Crystal & Space group & Method & Remark & Electron band mass [mₑ] \\
\hline
CsKSb2SSe3 & P1 & GAM & doubtful & 0.61 \\
rhombohedral AuRhS$_2$ & R-3m & WC & - & 0.34 \\
trigonal Pb$_2$BO$_3$Br & P321 & mBEEF & - & 0.88 \\
Cs2KCl3 & P-3m1 & PBEsol & - & 0.41 \\
tetragonal Ga$_4$BAs$_5$ & I-4 & AM05 & - & 0.07 \\
tetragonal Ga$_2$AlBN$_4$ & P-42m & PBEsol & - & 0.29 \\
BiSb3P4O4 & P1 & r2SCAN+D3(BJ) & - & 0.32 \\
tetragonal MgCuP & P4/nmm & HSE06 & - & 0.41 \\